First-principles data

According to DFT (PBEsol), Cd5S3Te2 (space group I-4m2, #119) has a me* of 0.07 mₑ.
At the HSE06+D3(BJ) level, H2GaBr5 (space group P1, #1) shows a me* of 0.63 mₑ.
At the mTASK level, InGaI6 (space group C2, #5) shows a me* of 1.25 mₑ.
At the DFT (PBEsol) level, PbHg2MgTeS3 (space group P1, #1) shows a me* of 0.36 mₑ.
At the DFT (PBEsol) level, Ga2BP3 (space group I-4m2, #119) shows a me* of 0.33 mₑ.
At the vdW-DF level, LiBiTi2O6 (space group Pmm2, #25) (remark: doubtful) shows a me* of 1.43 mₑ.
At the DFT-LDA level, VSi2I6 (space group C2/m, #12) shows a me* of 1.04 mₑ.
According to GFN1-xTB (tight binding), W2Mo2S7Se (space group P3m1, #156) (remark: doubtful: it relaxed to a cell whose proportions differ from the given one's by over 8%) has a me* of 0.84 mₑ.
At the r2SCAN+rVV10 level, LiLuPdSn (space group F-43m, #216) shows a me* of 0.48 mₑ.
At the r2SCAN+D3(BJ) level, AuSbS3 (space group Cmc21, #36) (remark: doubtful) shows a me* of 0.71 mₑ.
According to r2SCAN meta-GGA, LiAgIn2Se3S (space group P1, #1) has a me* of 0.17 mₑ.
According to r2SCAN+rVV10, Pb4SSeTe2 (space group Pm, #6) (remark: doubtful) has a me* of 0.95 mₑ.
According to r2SCAN+D3(BJ)-ATM, CsLuRuH6 (space group F-43m) has a me* of 1.34 mₑ.
At the DFT-LDA level, Mg3ZnS2Te2 (space group R3m, #160) shows a me* of 0.17 mₑ.
At the HSE06 hybrid DFT level, SrCdOSe (space group P63mc, #186) shows a me* of 0.21 mₑ.
At the DFT-LDA level, Cs2RbNbSe3Te (space group Cm) shows a me* of 1.11 mₑ.
At the DFT (PBEsol) level, LiBaSrO6I (space group R3, #146) shows a me* of 0.61 mₑ.
According to BEEF-vdW, Cd5MgS4Se2 (space group Pmm2) has a me* of 0.13 mₑ.
At the DFT-LDA level, IrPTe (space group P213, #198) shows a me* of 0.54 mₑ.
According to r2SCAN meta-GGA, BiCuO2 (space group P63/mmc, #194) has a me* of 0.42 mₑ.
According to vdW-DF2, Ir2As2TeSe (space group P21, #4) has a me* of 0.32 mₑ.
At the r2SCAN+rVV10 level, SrSn2N2 (space group R-3m) shows a me* of 0.45 mₑ.
At the DFT (PBEsol) level, InGaAlSb3 (space group Cmc21, #36) (remark: doubtful: the gap is so narrow that the bands may be inverted) shows a me* of 0.02 mₑ.
According to DFT (PBEsol), Sr2AgAs (space group R-3m, #166) has a me* of 0.22 mₑ.